DFT results

Zn3Ti4N7(10-11) surface (No. 146) was studied in r²SCAN, where its surface energy per unit area equals 1.6 J/m^2. Within r2SCAN+rVV10, CsLiYTe3(100) surface (No. 63) is found to have a surface energy per unit area of 0.2 J/m^2. vanadium pentoxide(110) surface (No. 5) was studied in r2SCAN+rVV10 (remark: perhaps lowered by a distortion), where its surface energy per unit area equals 0.7 J/m^2. VRuB4(101) surface (No. 59) was studied in r²SCAN, where its surface energy per unit area equals 2.7 J/m^2. Within r²SCAN, Ta4WGa3C(11-20) surface (No. 182) is found to have a surface energy per unit area of 2.4 J/m^2. ordered Ta0.5Nb0.5N(10-10) surface (No. 156) was studied in r²SCAN, where its surface energy per unit area equals 2.7 J/m^2. Within r²SCAN, chalcopyrite zinc tin arsenide(116) surface (No. 122) is found to have a surface energy per unit area of 0.7 J/m^2. Within r²SCAN, Ta2VB2(100) surface (No. 127) is found to have a surface energy per unit area of 3.8 J/m^2. Within r2SCAN+rVV10, CdGa4As2Se4(010) surface (No. 21) (remark: may be polar) is found to have a surface energy per unit area of 0.9 J/m^2. Within r²SCAN, SrOs2RhIrB4(30-1) surface (No. 3) is found to have a surface energy per unit area of 1.9 J/m^2. KMn2FeO6(001) surface (No. 63) was studied in r2SCAN+U, where its surface energy per unit area equals 0.4 J/m^2. Within r2SCAN+rVV10, the (10-10) surface of BaPt3Zn2 (P6/mmm) is found to have a surface energy per unit area of 1.5 J/m^2. The (102) surface of PbPt2S3 (P41212) was studied in r²SCAN (remark: may be polar), where its surface energy per unit area equals 0.7 J/m^2. Within r2SCAN+rVV10, germanium monosulfide(0001) surface (No. 166) is found to have a surface energy per unit area of 0.1 J/m^2. Within r2SCAN+rVV10, trifluorosulfonium tetrafluoroborate(001) surface (No. 62) (remark: perhaps lowered by a distortion) is found to have a surface energy per unit area of 0.1 J/m^2. Sc4SbTe3(100) surface (No. 221) was studied in r2SCAN+rVV10, where its surface energy per unit area equals 0.6 J/m^2. Within r²SCAN, the (001) surface of BaSr4MgSiTe4 (P4/nmm) is found to have a surface energy per unit area of 0.2 J/m^2. Within r2SCAN+U, FeCrO3(11-23) surface (No. 155) is found to have a surface energy per unit area of 1.7 J/m^2. W2OsN(001) surface (No. 129) was studied in r²SCAN, where its surface energy per unit area equals 0.5 J/m^2. Within r²SCAN, the (11-20) surface of SrYAlTiO6 (R3) is found to have a surface energy per unit area of 1.4 J/m^2. Within r²SCAN, the (10-10) surface of Nb3C2N (P63/mmc) is found to have a surface energy per unit area of 1.9 J/m^2. Within r²SCAN, Cu3In7(332) surface (No. 229) is found to have a surface energy per unit area of 0.6 J/m^2. Within r²SCAN, the (210) surface of orthorhombic Ba2SiO4 (Pnma) is found to have a surface energy per unit area of 0.8 J/m^2. Within r²SCAN, the (210) surface of CdZn3Te4 (P-43m) is found to have a surface energy per unit area of 0.4 J/m^2.